First-principles data

We ran r2SCAN meta-GGA on Sc₅C (#12) and found that its magnetic moment is 0.00 μB/atom. We ran r2SCAN meta-GGA on a (001)-oriented α-PbO2-type magnesium fluoride surface and found that its surface energy σ is 0.90 J/m². We ran r2SCAN meta-GGA on RuAl₄ (#114) and found that its magnetic moment is 0.00 μB/atom. We ran r2SCAN meta-GGA on La₂HgO₄ (#12) and found that its ε_elec from r2SCAN is 4.34. We ran r2SCAN+U on Zn4V2O9 (P21) and found that its modulus of elasticity in shear is 36 GPa and its Young's modulus of elasticity is 98 GPa. When V₅C₂ (#15) is calculated with OFR2, the atomic volume is 10.5 Å³/atom. When RbLiS (#129) is calculated with r2SCAN+rVV10, the crystallographic density D_x is 2.99 g/cm³, the decomposition energy ΔE_d (compound minus competing phases) is -43 meV per atom and the cohesion energy is 3.25 eV per atom. We ran HSE06 hybrid DFT on GaSi3C3N (Pm) and found that its computed smallest direct gap is 4.22 eV.